Simulation summary

## HfZrTi2N4 (space group P4mm), (110) surface, 4.4 Å film
GGA-PBEsol results
work function Φ: 2.7 eV

## BiGaPt2Zr2 (1 1 0) (space group I-42d), 6.7 Å thick film
MS0 results
work function Φ: 4.0 eV

## Mo3TaS4Se4, tellurium dopant on a sulfur site (Te_{S}) (site 2 of 4) in a sheet, 1/12 substitution
LDA results
remark: doubtful
work function Φ: 5.6 eV

## SnNiSb2 (11-20) (space group P3m1), 6.1 Å thick film
r²SCAN results
work function Φ: 4.6 eV

## Cu2Au3Ge (1 1 0) (space group P4/mmm), 8.8 Å thick film
r2SCAN+SOC results
work function Φ: 4.9 eV

## PtGe2 (space group Pnnm), (110) surface, 8.5 Å film
r²SCAN results
work function Φ: 4.3 eV

## ThZn4 (space group I4/mmm), (100) surface, 6.3 Å film
r2SCAN+SOC results
work function Φ: 4.0 eV

## ZnRu2V (1 1 0) (space group Fm-3m), 8.4 Å thick film
HSE06 results
work function Φ: 4.6 eV

## TiNiSi-type AlPdY (0 0 1), 11.5 Å thick film
r²SCAN results
work function Φ: 3.2 eV

## Zn5Pd4Zr (1 1 0) (space group P4/mmm), 4.3 Å thick film
r2SCAN+SOC results
work function Φ: 4.5 eV

## Al4AuPtBa2 (0 1 0) (space group Amm2), 6.4 Å thick film
GGA-PBEsol results
work function Φ: 2.6 eV

## Mo3Nb2S7Se3, neutral niobium on the selenium site (Nb_{Se}) (site 2 of 3) in a sheet, simulation box of 30 atoms
r²SCAN results
remark: doubtful
work function Φ: 5.9 eV